Calculated properties

Task: estimate the DFT-r2SCAN result for Mg4NbO5 in I4/m.
Answer: density 4.549 g/cm³, mean distance to the nearest neighbour 2.076 Å, lattice constant a 6.845 Å, lattice constant c 4.209 Å and mean distance from the Nb site to its 6 nearest neighbours 2.229 Å

Q: What does MACE-MPA-0 (machine-learned potential) give for SrScAs in P4/nmm, #129?
A: The bulk modulus is 24 GPa.

Task: estimate the PET-OMat-S (machine-learned potential) result for CsRb3Au2HCl in Pm, #6.
Answer: transverse speed of sound in a polycrystal 1.136 km/s and elastic Debye temperature 109.6 K

Q: What does PET-MAD-S 1.6 (machine-learned potential) give for LiTaF6 in C2/m, #12?
A: The volume is 13.9 Å³/atom.